Calculated properties

[PET-OMat-S (machine-learned potential)] wurtzite indium antimonide: lowest optical-branch frequency at the BZ center (negative for an imaginary mode) = 30.50 cm^-1
[PBEsol] Na2LiSbO4 (space group P-6m2), +1% biaxial strain in the (0001) plane: lowest optical-branch frequency at the BZ center (negative for an imaginary mode) = 98.98 cm^-1
[PET-OMat-S (machine-learned potential)] Mg2HgTe3 (space group Imm2): lowest optical-branch frequency at the BZ center (negative for an imaginary mode) = 28.91 cm^-1
[PET-OMat-S (machine-learned potential)] MgCdHg3Te5 (space group Imm2): lowest optical-branch frequency at the BZ center (negative for an imaginary mode) = 21.62 cm^-1
[PBEsol] CoRuAl2 (space group P4/mmm): lowest optical-branch frequency at the BZ center (negative for an imaginary mode) = 183.1 cm^-1
[SevenNet-0 (machine-learned potential)] MoSi2-type Au2Al, at 12 GPa: lowest optical-branch frequency at the BZ center (negative for an imaginary mode) = 67.99 cm^-1
[rVV10] PbAs2Se2Te2 (space group R-3m), on the lattice of PbAs2S2Te2: lowest optical-branch frequency at the BZ center (negative for an imaginary mode) = 39.18 cm^-1
[PBE] fluorite-type PtAl2 (space group Fm-3m), +2% biaxial strain in the (001) plane: lowest optical-branch frequency at the BZ center (negative for an imaginary mode) = 218.6 cm^-1
[MEAM (force field)] wurtzite aluminum nitride, -1% uniaxial strain along [0001]: lowest optical-branch frequency at the BZ center (negative for an imaginary mode) = 203.5 cm^-1
[SevenNet-l3i5 (machine-learned potential)] Hf2TaC3 (space group P-3m1): lowest optical-branch frequency at the BZ center (negative for an imaginary mode) = 84.82 cm^-1
[PBEsol] MgCdZnO3 (space group P3m1): lowest optical-branch frequency at the BZ center (negative for an imaginary mode) = 50.25 cm^-1
[MACE-MPA-0 (machine-learned potential)] Na2AuNbO4 (space group P-6m2): lowest optical-branch frequency at the BZ center (negative for an imaginary mode) = -102.7 cm^-1
[PBE] Pt2CuAl6 (space group I4/mmm): lowest optical-branch frequency at the BZ center (negative for an imaginary mode) = 85.21 cm^-1
[PET-OMAD-S (machine-learned potential)] Ga5Te3S2 (space group I4/mmm): lowest optical-branch frequency at the BZ center (negative for an imaginary mode) = -73.28 cm^-1
[LDA] Sn3Sb (space group Pmmm): lowest optical-branch frequency at the BZ center (negative for an imaginary mode) = 18.46 cm^-1
[PET-OMAD-S (machine-learned potential)] NaTlSb2S4 (space group C2/m): lowest optical-branch frequency at the BZ center (negative for an imaginary mode) = 43.94 cm^-1
[PET-OMat-S (machine-learned potential)] MgCd4Te5 (space group I-4m2): lowest optical-branch frequency at the BZ center (negative for an imaginary mode) = 28.67 cm^-1
[PBE] KLaTi2O6 (space group Amm2): lowest optical-branch frequency at the BZ center (negative for an imaginary mode) = 60.63 cm^-1
[PBE] CdZnSeS (space group Pmm2): lowest optical-branch frequency at the BZ center (negative for an imaginary mode) = 60.22 cm^-1
[PBEsol] SrGa2 (strontium digallide) (space group P6/mmm), -1.5% uniaxial strain along [1-100]: lowest optical-branch frequency at the BZ center (negative for an imaginary mode) = 70.07 cm^-1
[MACE-MPA-0+D3(BJ) (machine-learned potential)] ZnIn6SiN8 (space group Pm): lowest optical-branch frequency at the BZ center (negative for an imaginary mode) = 61.08 cm^-1
[PET-OMat-S (machine-learned potential)] trigonal magnesium antimonide, -0.8% uniaxial strain along [0001]: lowest optical-branch frequency at the BZ center (negative for an imaginary mode) = 73.16 cm^-1
[PBE] ScInO3 (space group R3c), -4.5% biaxial strain in the (0001) plane, other dimensions held: lowest optical-branch frequency at the BZ center (negative for an imaginary mode) = 145.0 cm^-1
[PET-OMAD-S (machine-learned potential)] TiZrN2 (space group P-6m2): lowest optical-branch frequency at the BZ center (negative for an imaginary mode) = 200.3 cm^-1